## Ag5In2O6 [P-31m], neutral O vacancy
DFT (r2SCAN) results
ΔM_tot per vacancy: 0.00 μB

## NbV2C2 [R-3m], neutral C vacancy
DFT (r2SCAN) results
ΔM_tot per vacancy: 0.00 μB

## IrAsSe [P2₁3], neutral V_{Se} defect
r2SCANh results
ΔM_tot per vacancy: 0.00 μB

## In₂GeTe [I-42d], neutral V_{Te} defect
r2SCAN+rVV10 results
ΔM_tot per vacancy: 0.00 μB

## monazite-type BiAsO₄, neutral V_{O} defect
DFT (r2SCAN) results
ΔM_tot per vacancy: 0.00 μB

## sillenite Bi₁₂SiO₂₀, neutral V_{O} defect
DFT (r2SCAN) results
ΔM_tot per vacancy: 0.00 μB

## Ga₂Ag₃Ca [Cmmm], neutral V_{Ca} defect
DFT (r2SCAN) results
ΔM_tot per vacancy: 0.00 μB

## Cr₂SiO₄ [Fddd], neutral V_{O} defect
DFT (r2SCAN) results
ΔM_tot per vacancy: 0.00 μB

## Al₂Te₂Se [Imm2], neutral V_{Al} defect
r2SCAN+rVV10 results
ΔM_tot per vacancy: 1 μB

## HgAg₂GeTe₂S₂ [C2], neutral V_{Ag} defect
DFT (r2SCAN) results
ΔM_tot per vacancy: 0.00 μB

## InHg₃I₄ [Cmcm], neutral V_{I} defect
r2SCAN+rVV10 results
ΔM_tot per vacancy: 0.00 μB

## Be₂MgSe₃ [Cc], neutral V_{Se} defect
hybrid DFT (HSE06) results
ΔM_tot per vacancy: 0.00 μB

## GaSc₂Te [Cmcm], neutral V_{Ga} defect
DFT (r2SCAN) results
ΔM_tot per vacancy: 2.02 μB

## B-Nb₂O₅, neutral V_{Nb} defect
DFT (r2SCAN) results
ΔM_tot per vacancy: 1 μB

## Ba3Mg4Ag4 [Immm], neutral Ba vacancy
DFT (r2SCAN) results
ΔM_tot per vacancy: 0.00 μB

## CdSr₂As₂ [Cmc2₁], neutral V_{Cd} defect
r2SCAN+rVV10 results
ΔM_tot per vacancy: 0.00 μB

## SnAc₂Te [I4₁/amd], neutral V_{Te} defect
r2SCAN+rVV10 results
ΔM_tot per vacancy: 0.00 μB

## MgZn2S3 [Cmc21], neutral Zn vacancy
r2SCAN+rVV10 results
ΔM_tot per vacancy: 0.00 μB

## ScInSe2 [R-3m], neutral Se vacancy
r2SCAN+rVV10 results
ΔM_tot per vacancy: 0.00 μB

## TaYBa₂O₆ [I4/m], neutral V_{O} defect
DFT (r2SCAN) results
ΔM_tot per vacancy: 0.00 μB

## Magnéli phase V5O9 [P-1], neutral O vacancy
DFT (r2SCAN) results
ΔM_tot per vacancy: 2 μB

## SnCdCu₂SeS₃ [Cm], neutral V_{Cu} defect
DFT (r2SCAN) results
ΔM_tot per vacancy: 0.00 μB

## BiDyTe [P4/nmm], neutral V_{Te} defect
r2SCAN+rVV10 results
remark: 4f moments left out
ΔM_tot per vacancy: 0.00 μB

## ScGeTe₄ [Cmc2₁], neutral V_{Te} defect
r2SCAN+D4 results
ΔM_tot per vacancy: 0.00 μB